According to PBEsol (partly with r²SCAN force constants) + T-matrix and Boltzmann transport, the O vacancy in monoclinic zirconium oxide (P2₁/c, #14) (threefold O site, charge +2, no free-carrier scattering, 1e20 defects/cm³, averaged over directions) (remark: the same calculation in r2SCAN missed its lab check on dopants that give free carriers; the defect's scattering is probably a little low; the host's anharmonic force constants fit less well than usual; a lower structure may have been missed; this charge state may not be the stable one) has a lattice thermal conductivity at 300 K with a boundary scattering length of 20 nm of 4.50 W m-1 K-1, a lattice thermal conductivity at 300 K with a boundary scattering length of 100 nm of 6.41 W m-1 K-1 and a lattice thermal conductivity at 300 K with a boundary scattering length of 1000 nm of 8.36 W m-1 K-1. According to r²SCAN + Boltzmann transport (3- and 4-phonon and isotope scattering), bixbyite In2O3 (Ia-3) (remark: not checked against measurements) has a lattice thermal conductivity at 300 K with a boundary scattering length of 20 nm of 3.82 W m-1 K-1, a lattice thermal conductivity at 300 K with a boundary scattering length of 100 nm of 6.44 W m-1 K-1 and a lattice thermal conductivity at 300 K with a boundary scattering length of 1000 nm of 10.8 W m-1 K-1. According to PBEsol (partly with r²SCAN force constants) + T-matrix and Boltzmann transport, a hydrogen interstitial defect (Hᵢ) in cubic boron monoarsenide (F4̄3m, #216) (neutral, 1 unpaired electron) (remark: the same calculation in r2SCAN missed its lab check; leaves out scattering by the defect's spin or reorientation; from a small supercell, whose images affect the defect strongly; rough, as an atom is too loosely held to be harmonic) has a lattice thermal conductivity at 300 K for a defect concentration of 1 × 10¹⁷ cm⁻³ of 1240 W m-1 K-1, a kL (300 K, defect conc. 1e18 cm⁻³) of 1120 W m-1 K-1, a kL (300 K, defect conc. 1e19 cm⁻³) of 636 W m-1 K-1, a phononic thermal conductivity at 300 K with 1 × 10²⁰ defects per cubic centimeter of 194 W m-1 K-1 and a lattice thermal conductivity at 300 K for a defect concentration of 1 × 10²¹ cm⁻³ of 65.1 W m-1 K-1. At the HSE06 (partly with r²SCAN force constants) + T-matrix and Boltzmann transport level, a tungsten-for-silicon substitution (W_Si) in 4H-carborundum (4H polytype, quasi-cubic (k) Si site, neutral, 2 unpaired electrons, 1e20 defects/cm³, averaged over directions) (remark: the same calculation in r2SCAN missed its lab check; leaves out scattering by the defect's spin or reorientation; from a small supercell, whose images affect the defect strongly) shows a lattice thermal conductivity at 300 K with a boundary scattering length of 20 nm of 26.5 W m-1 K-1, a lattice thermal conductivity at 300 K with a boundary scattering length of 100 nm of 57.3 W m-1 K-1 and a lattice thermal conductivity at 300 K with a boundary scattering length of 1000 nm of 88.0 W m-1 K-1. At the r²SCAN + T-matrix and Boltzmann transport level, a lithium interstitial defect (Liᵢ) in beta-trisilicon tetranitride (charge +1, no free-carrier scattering, averaged over directions) (remark: this method missed its lab check on dopants that give free carriers; the defect's scattering is probably a little low; this method makes the pure crystal's conductivity far too high; rough, as an atom is too loosely held to be harmonic) shows a lattice thermal conductivity at 300 K for a defect concentration of 1 × 10¹⁷ cm⁻³ of 205 W m-1 K-1, a kL (300 K, defect conc. 1e18 cm⁻³) of 204 W m-1 K-1, a kL (300 K, defect conc. 1e19 cm⁻³) of 199 W m-1 K-1, a phononic thermal conductivity at 300 K with 1 × 10²⁰ defects per cubic centimeter of 173 W m-1 K-1 and a lattice thermal conductivity at 300 K for a defect concentration of 1 × 10²¹ cm⁻³ of 104 W m-1 K-1. According to HSE06 (partly with r²SCAN force constants) + T-matrix and Boltzmann transport, a scandium-for-indium substitution (Sc_In) in zincblende indium monoarsenide (neutral, 1e20 defects/cm³) (remark: the same calculation in r2SCAN missed its lab check) has a lattice thermal conductivity at 300 K with a boundary scattering length of 20 nm of 2.96 W m-1 K-1, a lattice thermal conductivity at 300 K with a boundary scattering length of 100 nm of 5.98 W m-1 K-1 and a lattice thermal conductivity at 300 K with a boundary scattering length of 1000 nm of 11.2 W m-1 K-1. At the r²SCAN + T-matrix and Boltzmann transport level, a zirconium-for-gallium substitution (Zr_Ga) in beta-gallia (C2/m, #12) (octahedral Ga site, charge +1, no free-carrier scattering, averaged over directions) (remark: this method missed its lab check on dopants that give free carriers; the defect's scattering is probably a little low) shows a lattice thermal conductivity at 300 K for a defect concentration of 1 × 10¹⁷ cm⁻³ of 18.7 W m-1 K-1, a kL (300 K, defect conc. 1e18 cm⁻³) of 18.7 W m-1 K-1, a kL (300 K, defect conc. 1e19 cm⁻³) of 18.3 W m-1 K-1, a phononic thermal conductivity at 300 K with 1 × 10²⁰ defects per cubic centimeter of 16.1 W m-1 K-1 and a lattice thermal conductivity at 300 K for a defect concentration of 1 × 10²¹ cm⁻³ of 10.2 W m-1 K-1. According to PBEsol (partly with r²SCAN force constants) + T-matrix and Boltzmann transport, interstitial Fe in wurtzite AlN (P63mc) (charge +1, 3 unpaired electrons, no free-carrier scattering, averaged over directions) (remark: the same calculation in r2SCAN missed its lab check on dopants that give free carriers; the defect's scattering is probably a little low; leaves out scattering by the defect's spin or reorientation) has a lattice thermal conductivity at 300 K for a defect concentration of 1 × 10¹⁷ cm⁻³ of 312 W m-1 K-1, a kL (300 K, defect conc. 1e18 cm⁻³) of 304 W m-1 K-1, a kL (300 K, defect conc. 1e19 cm⁻³) of 254 W m-1 K-1, a phononic thermal conductivity at 300 K with 1 × 10²⁰ defects per cubic centimeter of 130 W m-1 K-1 and a lattice thermal conductivity at 300 K for a defect concentration of 1 × 10²¹ cm⁻³ of 42.5 W m-1 K-1. At the PBEsol (partly with r²SCAN force constants) + T-matrix and Boltzmann transport level, Ge on P's site in zinc-blende AlP (F-43m) (charge -1, no free-carrier scattering, 1e20 defects/cm³) (remark: the same calculation in r2SCAN missed its lab check on dopants that give free carriers) shows a phonon thermal conductivity at 300 K with the defect's mass mismatch but unchanged force constants of 55.9 W m-1 K-1. According to HSE06 (partly with r²SCAN force constants) + T-matrix and Boltzmann transport, an iron-for-zinc substitution (Fe_Zn) in ZnInGaO₄ (IGZO) (R3m, #160) (ordered model, charge +1, 5 unpaired electrons, no free-carrier scattering, averaged over directions) (remark: the same calculation in r2SCAN missed its lab check on dopants that give free carriers; the defect's scattering is probably a little low; leaves out scattering by the defect's spin or reorientation; the real, disordered material conducts heat much less well) has a lattice thermal conductivity at 300 K for a defect concentration of 1 × 10¹⁷ cm⁻³ of 25.4 W m-1 K-1, a kL (300 K, defect conc. 1e18 cm⁻³) of 25.4 W m-1 K-1, a kL (300 K, defect conc. 1e19 cm⁻³) of 25.3 W m-1 K-1, a phononic thermal conductivity at 300 K with 1 × 10²⁰ defects per cubic centimeter of 24.3 W m-1 K-1 and a lattice thermal conductivity at 300 K for a defect concentration of 1 × 10²¹ cm⁻³ of 19.4 W m-1 K-1. At the r²SCAN + T-matrix and Boltzmann transport level, a lead-for-germanium substitution (Pb_Ge) in zincblende Ge₀.₅Si₀.₅ (F4̄3m, #216) (ordered model, neutral) (remark: this method missed its lab check; the real, disordered material conducts heat much less well) shows a lattice thermal conductivity at 300 K for a defect concentration of 1 × 10¹⁷ cm⁻³ of 126 W m-1 K-1, a kL (300 K, defect conc. 1e18 cm⁻³) of 114 W m-1 K-1, a kL (300 K, defect conc. 1e19 cm⁻³) of 84.0 W m-1 K-1, a phononic thermal conductivity at 300 K with 1 × 10²⁰ defects per cubic centimeter of 41.8 W m-1 K-1 and a lattice thermal conductivity at 300 K for a defect concentration of 1 × 10²¹ cm⁻³ of 14.3 W m-1 K-1. At the HSE06 (partly with r²SCAN force constants) + T-matrix and Boltzmann transport level, Sn on Ga's site in zinc-blende GaP (F-43m) (charge +1, no free-carrier scattering, 1e20 defects/cm³) (remark: the same calculation in r2SCAN missed its lab check on dopants that give free carriers; the defect's scattering is probably a little low) shows a lattice thermal conductivity at 300 K with a boundary scattering length of 20 nm of 7.16 W m-1 K-1, a lattice thermal conductivity at 300 K with a boundary scattering length of 100 nm of 16.8 W m-1 K-1 and a lattice thermal conductivity at 300 K with a boundary scattering length of 1000 nm of 36.3 W m-1 K-1. According to r²SCAN + T-matrix and Boltzmann transport, a chlorine interstitial defect (Clᵢ) in cubic diamond (carbon) (charge -1, no free-carrier scattering, 1e20 defects/cm³) (remark: this method missed its lab check on dopants that give free carriers) has a lattice thermal conductivity at 300 K with a boundary scattering length of 20 nm of 58.0 W m-1 K-1, a lattice thermal conductivity at 300 K with a boundary scattering length of 100 nm of 143 W m-1 K-1 and a lattice thermal conductivity at 300 K with a boundary scattering length of 1000 nm of 270 W m-1 K-1. According to PBEsol (partly with r²SCAN force constants) + T-matrix and Boltzmann transport, Sb on Ga's site in zinc-blende GaAs (F-43m) (charge +1, 1 unpaired electron, no free-carrier scattering, 1e20 defects/cm³) (remark: the same calculation in r2SCAN missed its lab check on dopants that give free carriers; the defect's scattering is probably a little low; leaves out scattering by the defect's spin or reorientation; from a small supercell, whose images affect the defect strongly) has a lattice thermal conductivity at 300 K with a boundary scattering length of 20 nm of 4.81 W m-1 K-1, a lattice thermal conductivity at 300 K with a boundary scattering length of 100 nm of 8.61 W m-1 K-1 and a lattice thermal conductivity at 300 K with a boundary scattering length of 1000 nm of 13.2 W m-1 K-1. At the r²SCAN + T-matrix and Boltzmann transport level, As on N's site in BN (F-43m) (neutral, 1e20 defects/cm³) (remark: this method missed its lab check) shows a phonon thermal conductivity at 300 K with the defect's mass mismatch but unchanged force constants of 346 W m-1 K-1 and a κ_lat at 300 K with the defect modeled as a pure force-constant perturbation of 629 W m-1 K-1. According to r²SCAN + T-matrix and Boltzmann transport, Nb on In's site in zinc-blende InP (F-43m) (charge +2, no free-carrier scattering, 1e20 defects/cm³) (remark: this method missed its lab check on dopants that give free carriers; the defect's scattering is probably a little low) has a lattice thermal conductivity at 300 K with a boundary scattering length of 20 nm of 3.58 W m-1 K-1, a lattice thermal conductivity at 300 K with a boundary scattering length of 100 nm of 7.62 W m-1 K-1 and a lattice thermal conductivity at 300 K with a boundary scattering length of 1000 nm of 14.8 W m-1 K-1. According to HSE06 (partly with r²SCAN force constants) + T-matrix and Boltzmann transport, Ga on Ge's site in rutile GeO2 (P42/mnm) (charge -1, no free-carrier scattering, 1e20 defects/cm³, averaged over directions) (remark: the same calculation in r2SCAN missed its lab check on dopants that give free carriers; the defect's scattering is probably a little low) has a lattice thermal conductivity at 300 K with a boundary scattering length of 20 nm of 14.7 W m-1 K-1, a lattice thermal conductivity at 300 K with a boundary scattering length of 100 nm of 26.6 W m-1 K-1 and a lattice thermal conductivity at 300 K with a boundary scattering length of 1000 nm of 40.8 W m-1 K-1. At the PBEsol (partly with r²SCAN force constants) + T-matrix and Boltzmann transport level, Mo on Si's site in diamond cubic Si (Fd-3m) (neutral, 2 unpaired electrons) (remark: the same calculation in r2SCAN missed its lab check; leaves out scattering by the defect's spin or reorientation; from a small supercell, whose images affect the defect strongly) shows a lattice thermal conductivity at 300 K for a defect concentration of 1 × 10¹⁷ cm⁻³ of 131 W m-1 K-1, a kL (300 K, defect conc. 1e18 cm⁻³) of 126 W m-1 K-1, a kL (300 K, defect conc. 1e19 cm⁻³) of 104 W m-1 K-1 and a phononic thermal conductivity at 300 K with 1 × 10²⁰ defects per cubic centimeter of 58.0 W m-1 K-1. At the PBEsol (partly with r²SCAN force constants) + T-matrix and Boltzmann transport level, an arsenic-for-oxygen substitution (As_O) in sapphire (aluminium oxide) (charge +5, As relaxed off the site, like an interstitial beside a vacancy, no free-carrier scattering, 1e20 defects/cm³, averaged over directions) (remark: the same calculation in r2SCAN missed its lab check on dopants that give free carriers; rough, as an atom is too loosely held to be harmonic) shows a phonon thermal conductivity at 300 K with the defect's mass mismatch but unchanged force constants of 30.5 W m-1 K-1. According to r²SCAN + T-matrix and Boltzmann transport, a tungsten-for-hafnium substitution (W_Hf) in monoclinic hafnium dioxide (charge +2, no free-carrier scattering, averaged over directions) (remark: this method missed its lab check on dopants that give free carriers; the defect's scattering is probably a little low; the change in the bonds probably reaches beyond the atoms calculated; the host's anharmonic force constants fit less well than usual) has a lattice thermal conductivity at 300 K for a defect concentration of 1 × 10¹⁷ cm⁻³ of 13.0 W m-1 K-1, a kL (300 K, defect conc. 1e18 cm⁻³) of 13.0 W m-1 K-1, a kL (300 K, defect conc. 1e19 cm⁻³) of 12.9 W m-1 K-1, a phononic thermal conductivity at 300 K with 1 × 10²⁰ defects per cubic centimeter of 12.0 W m-1 K-1 and a lattice thermal conductivity at 300 K for a defect concentration of 1 × 10²¹ cm⁻³ of 8.34 W m-1 K-1. At the HSE06 (partly with r²SCAN force constants) + T-matrix and Boltzmann transport level, a nitrogen-for-oxygen substitution (N_O) in periclase (magnesium monoxide) (charge -1, no free-carrier scattering, 1e20 defects/cm³) (remark: the same calculation in r2SCAN missed its lab check on dopants that give free carriers; the defect's scattering is probably a little low) shows a lattice thermal conductivity at 300 K with a boundary scattering length of 20 nm of 18.7 W m-1 K-1, a lattice thermal conductivity at 300 K with a boundary scattering length of 100 nm of 31.0 W m-1 K-1 and a lattice thermal conductivity at 300 K with a boundary scattering length of 1000 nm of 42.8 W m-1 K-1. According to r²SCAN + T-matrix and Boltzmann transport, a titanium-for-aluminum substitution (Ti_Al) in B3 aluminium arsenide (charge +1, no free-carrier scattering) (remark: this method missed its lab check on dopants that give free carriers; the defect's scattering is probably a little low) has a lattice thermal conductivity at 300 K for a defect concentration of 1 × 10¹⁷ cm⁻³ of 100 W m-1 K-1, a kL (300 K, defect conc. 1e18 cm⁻³) of 98.5 W m-1 K-1, a kL (300 K, defect conc. 1e19 cm⁻³) of 84.4 W m-1 K-1, a phononic thermal conductivity at 300 K with 1 × 10²⁰ defects per cubic centimeter of 44.9 W m-1 K-1 and a lattice thermal conductivity at 300 K for a defect concentration of 1 × 10²¹ cm⁻³ of 16.4 W m-1 K-1.